1. 4H-SiC, carbon-site cadmium, 4H polytype, hexagonal (h) C site, neutral, 2 unpaired electrons, averaged over directions: HSE06 (partly with r2SCAN force constants) + T-matrix and Boltzmann transport (remark: the same calculation in r2SCAN missed its lab check; leaves out scattering by the defect's spin or reorientation; from a small supercell, whose images affect the defect strongly) defect concentration for a 10% reduction in lattice thermal conductivity at 300 K 1.6e+18 per cm³, defect concentration for a 50% reduction in lattice thermal conductivity at 300 K 2.4e+19 per cm³